Simulation summary

When Pt substituting for Pd in SrPdSi (space group P213) (1 in 16) is calculated with DFT-HSE06, the energy of substitution is -0.74 eV. We ran optB86b-vdW on Ni substituting for Fe in FeAl6 (space group Cmcm) (1 in 4) (remark: doubtful: it includes the strain energy of another functional's geometry) and found that its energy of substitution is 0.49 eV. We ran DFT-r2SCAN on Cu substituting for Au in AuGeAs2 (space group I-42d) (1 in 8) and found that its energy of substitution is -0.17 eV. We ran DFT-r2SCAN on Cu substituting for Co (14-fold site) in Hf2ZrCo3 (space group P4/mmm) (1 in 12) and found that its energy of substitution is 0.68 eV. When a B-for-Ge substitution (BGe) in thortveitite-type Sc₂Ge₂O₇ (on 1 of 6 sublattice sites) is calculated with DFT-r2SCAN, the energy of substitution is 0.96 eV. We ran DFT-r2SCAN on a Ni-for-Fe substitution (NiFe) (site 2 of 3) in Fe₃Co (space group #12) (on 1 of 24 sublattice sites) and found that its energy of substitution is 0.37 eV. When Nb substituting for Si in La2SiO5 (space group P21/c) (1 in 4) is calculated with r²SCAN+rVV10 (remark: doubtful: it includes the strain energy of another functional's geometry), the energy of substitution is 2.67 eV. We ran MACE-MPA-0 (machine-learned potential) on a P-for-Se substitution (PSe) (4-fold site) in LaMo₆Se₈ (space group #148) (on 1 of 16 sublattice sites) and found that its energy of substitution is 0.77 eV. We ran r²SCAN+SOC on a Ge-for-Si substitution (GeSi) (site 3 of 3) in 5H-CaAlSi (space group #187) (on 1 of 20 sublattice sites) (remark: doubtful: it includes the strain energy of another functional's geometry) and found that its energy of substitution is -0.27 eV. When Pd substituting for Cu (5-fold site) in LaCu2SnSb (space group Cmme) (1 in 12) is calculated with DFT (LDA) (remark: doubtful: it includes the strain energy of another functional's geometry), the energy of substitution is -0.98 eV. When Pb substituting for Bi in Bi2Pd (space group Pa-3) (1 in 16) is calculated with SCAN (remark: doubtful: it includes the strain energy of another functional's geometry), the energy of substitution is 0.09 eV. We ran DFT-PBEsol on a Zr-for-Se substitution (ZrSe) in SrSeO₃ (space group #62) (on 1 of 8 sublattice sites) and found that its energy of substitution is -5.03 eV. When Au substituting for Ru in CaRu2Ga3 (space group Cmcm) (1 in 8) is calculated with MS-B86bl (remark: doubtful: it includes the strain energy of another functional's geometry), the energy of substitution is -0.42 eV. When W substituting for Zr (site 1 of 2) in HfZr4C5 (space group C2/m) (1 in 12) is calculated with r²SCAN+SOC (remark: doubtful: it includes the strain energy of another functional's geometry), the energy of substitution is 2.03 eV. When a Si-for-P substitution (SiP) in CaAuP (space group #194) (on 1 of 8 sublattice sites) is calculated with DFT-HSE06 (remark: doubtful: it includes the strain energy of another functional's geometry), the energy of substitution is 0.63 eV. When a Sb-for-Te substitution (SbTe) in MgCd₃Te₄ (space group #215) (on 1 of 16 sublattice sites) is calculated with r²SCAN+D3(BJ), the energy of substitution is 2.02 eV.